Calculated properties

formula	space group	case	functional	result
Sc2Se3	Fddd	-	r2SCAN+rVV10	atomic volume 23.8 Å3/atom
BaNi4O8	R-3m	(0001) surface	DFT (r2SCAN)	surface energy γ 0.69 J/m^2
HfTi2O6	I41/amd	-	r2SCAN+rVV10	formation energy -3.49 eV/atom
Sc24PoTe12S23	Pmm2	-	HSEsol	calculated VBM–CBM gap 1.41 eV
BaMg3GeBiI	P-3m1	-	r2SCAN+rVV10	E_exf per unit area 11.0 meV/Å²; monolayer ionization potential 5.22 eV; 2D magnetization M_2D of a freestanding layer 0 μB per nm²; calculated smallest direct bandgap minus fundamental bandgap of an isolated layer 0.44 eV; calculated ΔE_g (free-standing 1L − bulk) 0.00 eV
Ga2S3 (010)	Imm2	-	DFT (r2SCAN)	surface energy γ 0.56 J/m^2
CuMgTeSe3O10	P-1	-	r2SCAN+U+rVV10	formation energy -1.20 eV/atom
Ga5SbAs4	P21	(10-3) surface	r2SCAN+rVV10	surface energy γ 0.70 J/m^2
HfZrSe	P4/nmm	-	DFT (r2SCAN)	formation energy -0.96 eV/atom
GaAlS3	R3m	-	hybrid DFT (HSE06)	calculated min. direct gap 3.29 eV
AgAu2TaTe4	Pma2	H in an interstitial position (H(i))	the study of a defect (r2SCAN+rVV10, against HSE06's band edges)	formation energy of the defect with the Fermi level at mid-gap, under growth conditions that favour it 1.13 eV
K7BaSbTe3	Immm	-	r2SCAN+rVV10	crystal density 2.79 g cm⁻³; ΔE vs. competing phases 31 meV atom⁻¹; E_coh per atom 2.71 eV/atom
Rb4La4Ta7TcO28	Cm	-	r2SCANh	formation energy -3.10 eV/atom
Sr4Hf5N9	P21/m	-	DFT (r2SCAN)	net spin moment 0.00 μ_B/atom
Sc5MgCu4	P4/m	(130) surface	DFT (r2SCAN)	work function φ 3.76 eV
MgGaF5	C2/c	-	hybrid DFT (HSE06)	calculated min. direct gap 8.05 eV